Within DFT (r2SCAN), Nb1 O4 Zr1 (C2/m, no. 12) is found to have a volume of 12 Å^3/atom.

Within DFT (r2SCAN), Cu1 Ga2 Mn4 Zn1 (R-3m, no. 166) is found to have an incompressibility of 91 GPa.

Ca1 N2 V1 (P4/nmm, no. 129) (double counting: following, bands: r2scan, kelvin: 600) was studied in r2SCAN+DMFT at 600 K, where its DMFT magnetic-ion character of the band-edge states (lesser of the two edge values, 0 if there is no gap or a broad band defines it) equals 0.00 %.

Within r2SCAN+rVV10, Ta1 Te5 Y2 (P-1, no. 2) (remark: the magnetic order is undecided) is found to have a net magnetization of 0.0 μ_B/atom.

Fe5 Na1 O8 (P4332, no. 212) was studied in r2SCAN+U, where its formation energy per atom equals -1.7 eV atom⁻¹.

Within hybrid DFT (HSE06), Al6 O12 Te1 (R-3, no. 148) is found to have a net magnetization of 0.0 μ_B/atom.

Within DFT (r2SCAN), ThCr2Si2-type SrCo2P2 (remark: the magnetic order is undecided) is found to have a net magnetization of 0.2 μ_B/atom.

Within r2SCAN+rVV10, Cr1 Hf1 O7 Ti1 (P2/c, no. 13) is found to have a formation energy per atom of -2.8 eV atom⁻¹.